Calculated properties

formula  system  method  remark  isotropic ⁶⁹Ga hyperfine coupling [MHz]  principal ⁶⁹Ga hyperfine value (smallest in size) [MHz]  principal ⁶⁹Ga hyperfine value (middle in size) [MHz]  principal ⁶⁹Ga hyperfine value (largest in size) [MHz]
amorphous InGaZnO4  Ga atom (neighbours O at 1.79, 1.83, 1.85 and 1.89 Å; nearest metal Ga at 2.90 Å; 4.58 Å from the defect) at an O vacancy holding one H (charge 0; as H on metal; the missing O was bonded to 1 Ga and 2 Zn; nearest metals Zn at 1.8 Å, Ga at 1.9 Å, Zn at 2.0 Å, Zn at 2.7 Å and Zn at 3.3 Å)  r²SCAN  not checked against measurements; a learned potential made the glass; it may ionize in a larger cell; this method's Ga and In couplings were 30 to 70% too small in two measured radicals; the isotropic part lacks core polarization; this form is never the stable one in HSE06  144  141  141  152